First-principles data

Al5GaN5As (space group No. 1) by PET-OMAD-S+D3(BJ) (machine-learned potential) => shear modulus (VRH average) 86.47 GPa, E_Hill 221.0 GPa, ν (Hill average) 0.278, hardness (Vickers, empirical estimate) 13.06 GPa, longitudinal sound speed in the polycrystalline material 8.339 km/s, transverse acoustic velocity vT in polycrystalline form 4.626 km/s
In2GaSb3 (space group C2/m), C2/m order by PET-MAD-S 1.6 (machine-learned potential) => shear modulus (VRH average) 23.64 GPa, E_Hill 61.66 GPa, highest Gamma-point phonon wavenumber of the calculated cell 144.3 cm^-1, ν (Hill average) 0.304, longitudinal sound speed in the polycrystalline material 3.482 km/s, transverse acoustic velocity vT in polycrystalline form 1.847 km/s
ruthenium gallium chloride RuGaCl6 (space group No. 148) by r²SCAN => shear modulus (VRH average) 30.00 GPa, E_Hill 73.74 GPa, elastic tensor component C11 74.51 GPa, elastic tensor component C12 18.24 GPa, elastic tensor component C13 33.34 GPa, elastic tensor component C33 99.18 GPa
MnMoCo6Ga4 (space group I4/mmm) by SevenNet-0 (machine-learned potential) => shear modulus (VRH average) 45.51 GPa, E_Hill 125.7 GPa, elastic tensor component C11 265.6 GPa, elastic tensor component C12 100.1 GPa, elastic tensor component C13 162.8 GPa, elastic tensor component C33 200.2 GPa
barium tin sulfide Ba3SnS4 (space group No. 25) by r²SCAN => shear modulus (VRH average) 17.66 GPa, E_Hill 46.09 GPa, ν (Hill average) 0.305, longitudinal sound speed in the polycrystalline material 3.797 km/s, transverse acoustic velocity vT in polycrystalline form 2.012 km/s
InNi4 (space group Immm) by MACE-MPA-0 (machine-learned potential) (remark: doubtful: it relaxed to a cell whose proportions differ from the given one's by over 8%) => shear modulus (VRH average) 53.46 GPa, E_Hill 143.7 GPa, ν (Hill average) 0.344, longitudinal sound speed in the polycrystalline material 4.962 km/s, transverse acoustic velocity vT in polycrystalline form 2.422 km/s, Debye temperature from elastic constants 346.8 K
intermetallic MnPt2Al4 (space group No. 166) by SevenNet-0 (machine-learned potential) => shear modulus (VRH average) 42.96 GPa, E_Hill 116.8 GPa, elastic tensor component C11 214.0 GPa, elastic tensor component C12 110.6 GPa, elastic tensor component C13 97.05 GPa, elastic tensor component C33 203.7 GPa
ordered ZnS0.5Se0.5 (space group No. 122) by PET-OMat-S (machine-learned potential) => shear modulus (VRH average) 30.76 GPa, E_Hill 79.12 GPa, elastic tensor component C11 87.40 GPa, elastic tensor component C12 48.65 GPa, elastic tensor component C13 48.90 GPa, elastic tensor component C33 87.06 GPa
hafnium rhodium boride HfRh3B (space group No. 221) by PET-MAD-S 1.6 (machine-learned potential) => shear modulus (VRH average) 95.55 GPa, E_Hill 249.1 GPa, elastic tensor component C11 401.5 GPa, elastic tensor component C12 116.7 GPa, elastic tensor component C44 72.78 GPa, ν (Hill average) 0.304
gold cobalt sulfide AuCoS2 (space group No. 166) by DFT-LDA => shear modulus (VRH average) 38.57 GPa, E_Hill 105.8 GPa, elastic tensor component C11 178.0 GPa, elastic tensor component C12 83.53 GPa, elastic tensor component C13 105.0 GPa
intermetallic CrCu3Al2 (space group No. 65) by SevenNet-0 (machine-learned potential) => shear modulus (VRH average) 37.30 GPa, E_Hill 102.2 GPa, ν (Hill average) 0.370, longitudinal sound speed in the polycrystalline material 5.395 km/s, transverse acoustic velocity vT in polycrystalline form 2.447 km/s, Debye temperature from elastic constants 347.8 K
MgGe2O5 (space group No. 63) by MACE-MPA-0 (machine-learned potential) => shear modulus (VRH average) 70.61 GPa, E_Hill 184.2 GPa, ν (Hill average) 0.304, longitudinal sound speed in the polycrystalline material 7.318 km/s, transverse acoustic velocity vT in polycrystalline form 3.882 km/s, Debye temperature from elastic constants 579.8 K